At the rev-vdW-DF2 level, SiH2I2 on Si-terminated NiSi2(111) (remark: this method missed its lab check on binding energies) shows a ΔG_ads (harmonic approximation, 200 °C, 10 Pa) of 0.75 eV, a ΔG_ads (harmonic approximation, 300 °C, 10 Pa) of 1.00 eV and a ΔG_ads (harmonic approximation, 400 °C, 10 Pa) of 1.26 eV.
According to rev-vdW-DF2, the elementary step NH3* + O* → NH2* + OH* on Ru(0001) (remark: not checked against measurements) has a ΔE of reaction with adsorbates at infinite separation of 0.55 eV.
At the HSE06 level, an N-Ga3 dangling bond near the polar GaN/SiO2 interfaces (N-face GaN(000-1)/SiO2, interface no. 2, 1.1 Å on the GaN side) (remark: one site in one model; this method failed its lab check on Si and SiC) shows an ε(0/-1) − E_VBM, GaN of 1.71 eV, a trap depth below the GaN conduction band edge, 0/-1 transition of 1.50 eV, a thermodynamic transition level ε(0/-1) relative to the valence band maximum of amorphous SiO2 of 2.77 eV and a (0/-1) charge transition level below the CBM of amorphous SiO2 of 4.70 eV.
At the r²SCAN level, Sc at the Σ5 (210)[001] symmetric tilt grain boundary in fcc Ir (one solute atom per 0.83 nm²) (remark: this method missed its lab check) shows an E_seg at the most favorable segregation site, relative to a substitutional site in bulk Ir (negative if bound) of -0.77 eV.
At the PBEsol + Landauer transport level, the asymmetric 60° grain boundary (3 1 -12)/(0 0 1) in D023 Al3Zr (remark: the same calculation in r2SCAN missed its lab check on pure metals' clean boundaries) shows an area-specific resistance of 3.72 fΩ m², a mean probability of electron backscattering into the (3 1 -12) grain for incidence from that grain of 61.3 %, a mean probability of electron backscattering into the (0 0 1) grain for incidence from that grain of 49.4 % and a Landauer conductance per unit area of 0.1489 ×10¹⁵ S/m².
According to r²SCAN-D4/SMD//B3LYP-D4 with 12 explicit outer waters, the aqueous complexation reaction [Ti(H2O)6]3+ + NH3 = [Ti(NH3)(H2O)5]3+ + H2O (remark: the same calculation in ωB97M-V/SMD missed its lab check; the method's mean absolute error on like measurements is 1.9 log units) has a binding constant expressed as log10 K at 25 °C of 2.0.
At the ωB97X-D3(BJ) level, gaseous SiMe4 (name: tetramethylsilane) shows a Si–C distance (center to ligand) of 1.875 Å and a carbon–silicon–carbon angle of 109 degrees.
At the HSE06 level, diffusion of interstitial hydrogen in diamond (carbon) (path: the lowest for long-range travel, charge +1) (remark: the same calculation in r2SCAN missed its lab check) shows a lowest eigenvalue of the saddle-point elastic dipole tensor relative to the orientation-averaged ground state (positive for lattice expansion) of -4.2 eV, a ΔP2 (ΔP1 ≤ ΔP2 ≤ ΔP3), principal values of the saddle-point elastic dipole minus the orientation-averaged ground-state dipole, positive = expansive of -2.2 eV and a largest principal value of the saddle-point elastic dipole tensor relative to the orientationally averaged ground-state dipole tensor (positive for lattice expansion) of 0.0 eV.
According to r²SCAN, a Zn atom (bonded to 4 O; to 3 O without the defect; 3.78 Å from the defect) at an O vacancy (charge 0; the missing O was bonded to 4 Zn; nearest metals Zn at 1.5 Å, Zn at 1.6 Å, Zn at 2.3 Å, Zn at 2.4 Å and Zn at 3.6 Å) in amorphous Ga-Zn-O with Ga:Zn = 1:5 (remark: not checked against measurements; a learned potential made the glass; with the core hole its sign may differ) has an initial-state chemical shift of the Zn 1s binding energy from its mean in the defect-free film of 0.39 eV and a ΔEB(Zn 1s, initial state) with respect to the same site in the defect-free cell of -0.15 eV.
According to HSE06, Ta2AlC MAX phase (space group P63/mmc) (remark: not checked against measurements) has a resistivity–mean free path product for transport along a, constant-λ approximation of 10.2 ×10⁻¹⁶ Ω m², a c-axis ρ₀λ figure of merit in the constant-mean-free-path approximation of 47.3 ×10⁻¹⁶ Ω m² and a direction-averaged ρ₀λ product (constant mean free path approximation) of 13.9 ×10⁻¹⁶ Ω m².
According to HSE06, wurtzite AlN co-doped with 12.5% Mg and 12.5% Hf on the cation sublattice, with the dopants forming complete columns along the c axis (unstrained single-domain Al36Mg6Hf6N48 supercell) (remark: the same calculation in r2SCAN+rVV10 missed its lab check) has a piezoelectric charge constant d33 of 10.6 pm/V, a piezoelectric charge constant d31 of -4.0 pm/V, a piezoelectric charge constant d15 of -2.5 pm/V and a thin-film piezoelectric coefficient d33,f along c, substrate-clamped of 7.23 pm/V.
At the ωB97M-V/SMD//B3LYP-D4 level, the first intermediate in the aqueous cleavage of the Ge-N bond of Ge(OH)3-NH2 (a cluster model of the oxidised surface of a nitride of Ge) by acid hydrolysis with H3O⁺ (3 further explicit waters, etchant at 1 mol/L, associative path; at this point: adduct) shows a WBI(Ge–N_leaving) of 0.49, an intrinsic atomic orbital partial charge on the central germanium atom of 1.72 e and an IAO charge q(N) of the leaving atom of -0.74 e.
At the HSE06 on r²SCAN geometries level, an H atom (neighbours Ga at 1.53 Å (which has 3 O); nearest O at 2.36 and 2.53 Å) at an O vacancy holding one H (charge -1; as H on metal; the missing O was bonded to 2 In and 1 Ga; nearest metals In at 1.6 Å, In at 2.0 Å, In at 2.9 Å, In at 3.5 Å and Ga at 3.5 Å) in low-density a-InGaZnO4 (ρ = 5.24 g/cm³) (remark: such values missed their lab check, which had only other elements; a learned potential made the glass; metals trap two of the electrons, and in HSE06 such forms are almost never as stable as charge +1) shows an electric quadrupole coupling constant C_Q of the ²H nucleus of 0.087 MHz and an asymmetry parameter of the nuclear quadrupole interaction of 0.09.
According to rev-vdW-DF2, a bilayer of α-In2Se3 (fourfold side down) on α-In2Se3 (fourfold side up) midway between AcBbA BcCaB and AcBbA CaAbC stacking (under +2% biaxial strain, stacking listed bottom to top, anions in uppercase) (remark: not checked against measurements; a layer's own planes slip at some shifts, so it may keep its form only by symmetry; sensitive to the choice of valence shells) has a total energy with respect to the AcBbA BcCaB configuration of 23.51 meV per unit cell and an interlayer separation measured between the facing planes of atoms of 3.157 Å.
According to r²SCAN-D4/SMD//B3LYP-D4 with no outer waters, the aqueous conversion of C3H3O4⁻ (singlet, closed by a hydrogen bond from an acidic OH to another of its oxygens, protonated at carboxyl O) to C3H3O4⁻ (singlet, protonated at carboxyl O) (ligand, in any protonation state: malonate) (remark: not checked against measurements) has a ΔG° at 25 °C of 29.2 kJ mol⁻¹.
According to rev-vdW-DF2, the (3 2 1) face of molybdenum (space group Im-3m, no. 229) (remark: not checked against measurements) has a vacuum work function of 4.5 eV. In experiments on the (321) surface of Mo (Im-3m), the work function is 4.14 eV ((321) face, relative to emitter average, field emission).
At the CCSD(T)//PBE0-D3(BJ) level, the gas-phase reaction SiEt(NMe2)3 → SiH(NMe2)3 + C2H4 (remark: not checked against measurements) shows a ΔH‡ (298 K), one step of 361.6 kJ mol⁻¹.
According to PBE0-D3(BJ), the gas-phase reaction TeH(tBu) → TeH2 + Me2C=CH2 (remark: not checked against measurements) has a molar enthalpy of reaction, Δ_rH_m, at 298 K of 86.8 kJ mol⁻¹ and a reaction entropy at 298 K and 1 bar of 157 J/(mol K).
According to PBEsol ΔSCF on r²SCAN+rVV10 geometries, a Hf atom (in Cl3Hf; bonded to 3 Cl, and to 3 N of the surface) of the adsorbed product of the step N-H* + HfCl4 → N-HfCl3* + HCl on (101) facet of SiO2 in the α-cristobalite phase capped with 4.9 NH2 per nm² (coverage 0.61 × 10¹⁴ cm⁻²) (remark: not checked against measurements; one of several forms of this termination; the surface is metastable, as it has a lower form; the product may have lower forms; less sure for a transition metal in a compound) has a Hf 4f7/2 chemical shift referenced to the hafnium atom bonded to 4 Cl in the free HfCl4 molecule of -3.24 eV.
At the r²SCAN level, ZB GaN containing 50% erbium (cation basis) (cell and ions relaxed to zero stress, single Ga24Er24N48 SQS cell) (remark: not checked against measurements) shows a unit-cell parameter a of 4.851 Å.
At the PBE0-D3(BJ) on r²SCAN+rVV10 geometries level, one CO2 molecule in SiOCN glass (H atomic fraction 11%, model stoichiometry Si40O40N18C10H14) (at one cell's bottleneck, in a ring of 8 Si, 1 C, 2 N and 5 O atoms, centred 2.17 Å from the nearest atom of the undisturbed glass, closest contact C to H 2.35 Å) (remark: not checked against measurements; the glass is a bond-switching model; for the intact gas, which may also react with the glass) shows an Ea for permeation (highest transition state on the easiest route through the glass vs. the free gas) of 0.04 eV and a percolation barrier for diffusion through the glass, measured from the deepest site of 0.48 eV.
According to PBE0-D3(BJ)//ωB97X-D3(BJ), the gas-phase dissociative electron attachment e⁻ + CoCl2(NH2) → CoCl2⁻ + NH2 (remark: not checked against measurements) has a thermochemical threshold Eth(0 K) of -0.93 eV.
At the HSE06-D3//r²SCAN+rVV10 level, thiophene adsorbed on amorphous Al2O3 with 7.2 OH per nm² (molecularly adsorbed at 0.90 per nm²) (remark: not checked against measurements; one small patch, and a learned potential made the glass; the surface is metastable, as it has a lower form; a bond of the surface opens) shows an E_slab+ads − E_slab − E_ads,free of -0.89 eV.
At the B2GP-PLYP-D3(BJ)//ωB97X-D3(BJ) level, gaseous ScCl (name: scandium monochloride) (remark: a ground state's spin is unsure) shows a singlet–triplet electronic energy gap (ET − ES) of 0.03 eV.
According to r²SCAN with semicore states, a Ga atom (bonded to 4 O at 1.79 to 1.93 Å) in amorphous In-Ga-O with In:Ga = 1:1 (no defects, quench #2) (remark: such values missed their lab check; a learned potential made the glass) has a ⁷¹Ga quadrupolar coupling constant C_Q of 23.6 MHz.
According to HSE06, regular O atom near the a-HfO2/a-InGa3Zn2O8 interface (4.1 Å into the amorphous InGa3Zn2O8 from interface 1, total charge +1, reaction: O-H → H on another O, sought towards the channel's middle) (remark: one path at one site in one model; not checked against measurements) has an energy barrier from the initial state to the transition state of 0.29 eV, a backward barrier of 0.11 eV and a reaction energy of 0.18 eV.
According to HISS, extra H atom at an interstitial site near the amorphous Al2O3/amorphous InGa3Zn2O8 interface (2.4 Å from interface 2 in a-Al2O3, bonded to 1 O for q = +1 and to 2 Al for q = -1) (remark: one site in one model; one charge is only metastable; the same calculation in HSE06 missed its lab check) has a thermodynamic transition level ε(+1/0) relative to the valence band maximum of amorphous InGa3Zn2O8 of 6.59 eV and a thermodynamic transition level ε(+1/-1) relative to the valence band maximum of amorphous InGa3Zn2O8 of 4.73 eV.
According to r²SCAN, an O atom (bonded to 3 In; to 4 In without the defect; 2.99 Å from the defect) at an O vacancy (charge +2; the missing O was bonded to 2 In, 1 Ga and 1 Zn; nearest metals Ga at 2.1 Å, In at 2.4 Å, In at 2.5 Å, Zn at 2.7 Å and In at 3.0 Å) in non-crystalline In–Ga–Zn oxide with [In]:[Ga]:[Zn] = 4:2:3 (remark: not checked against measurements; a learned potential made the glass; without the cell's charged background, about 0.2 eV higher per unit of positive charge; with the core hole its sign may differ) has an initial-state chemical shift of the O 1s binding energy from its mean in the defect-free film of 0.09 eV and a ΔEB(O 1s, initial state) with respect to the same site in the defect-free cell of 0.20 eV.
At the RPBE-D3//r²SCAN+rVV10 level, ZnEt2 adsorbed on amorphous Si2N2O with 1.7 NH2, 3.4 OH and 3.4 NH per nm² (molecularly adsorbed at 0.85 per nm²) (remark: not checked against measurements; one small patch, and a learned potential made the glass; the surface is metastable, as it has a lower form) shows an E_slab+ads − E_slab − E_ads,free of -0.77 eV.
According to B2GP-PLYP-D3(BJ)//ωB97X-D3(BJ), gaseous MnH(CO)4 (name: tetracarbonylhydridomanganese) (remark: not checked against measurements) has a vertical ionization energy of 9.52 eV, an E(neutral) − E(anion) with both at the neutral equilibrium geometry of 2.70 eV, an adiabatic electron affinity (AEA) of 2.88 eV and an E(neutral) − E(anion) at the anion's equilibrium geometry of 3.07 eV.
At the TASK on r²SCAN geometries level, 3C-SiC (F-43m) with Al on 1.56% of the C sites (7.6×10²⁰ cm⁻³) (periodic array of neutral dopants, at the undoped r2SCAN lattice, no spin-orbit coupling) (remark: not checked against measurements) shows a calculated doping-induced band gap change between the host-like band edges of 0.124 eV.
At the optB88-vdW//rev-vdW-DF2 level, the reaction Mo((CH3)3CN)(NH3)* → Mo((CH3)3CN)(NH2)* + H* on Mo/N-terminated β-Mo2N(001) (remark: the same calculation in rev-vdW-DF2 missed its lab check; the program warned about an electronic state) shows an activation barrier relative to the adsorbed reactant of 0.33 eV.